PdAuTe4 (P2/m, #10) by r2SCAN+rVV10 → shear modulus μ 28.3 GPa, tensile modulus 68.7 GPa, ν 0.21, ρ_calc 8.72 g/cm³, bulk modulus of elasticity 35.9 GPa, universal anisotropy 1.4